DFT results

Task: estimate the PBEsol on HSE06 geometries result for N on As's site next to O on As's site in zinc-blende GaAs (F-43m) (charge 0, spin 1/2, about Cs symmetry, nucleus: As with 4 Ga at 2.45 to 2.46 Å, 6.28 Å from the atom with the most spin, mean of 2 alike) (remark: this charge is never the stable one; the isotropic part lacks core polarization; in a test radical the isotropic part was over 25% off the all-electron value).
Answer: ⁷⁵As isotropic hyperfine coupling constant a$_{iso}$ 40.4 MHz and ⁷⁵As anisotropic hyperfine constant b (A∥ = a + 2b) 5.17 MHz